Calculated properties

LDA gives a parallel WGe2N4 bilayer with the top layer sliding from AbBcBbA BcCaCcB to AbBcBbA CaAbAaC stacking (sites labeled bottom to top, uppercase for anions and lowercase for cations) (remark: the same calculation in r2SCAN+rVV10 missed its lab check) a shear domain wall width (Frenkel-Kontorova model) of 6.44 nm.